CaMnAsH (space group R-3m) by r2SCAN meta-GGA -> separation ΔE between the top valence band and the next lower band at the hole band edge 0.00 eV, minimum interband spacing to the next-higher band over near-edge electron states 0.25 eV, minimum splitting between the top two valence bands near the VBM 0.00 eV
tetragonal AsMnRb (space group P4/nmm, no. 129) by r2SCAN+rVV10 -> separation ΔE between the top valence band and the next lower band at the hole band edge 0.00 eV, minimum interband spacing to the next-higher band over near-edge electron states 0.16 eV, minimum splitting between the top two valence bands near the VBM 0.00 eV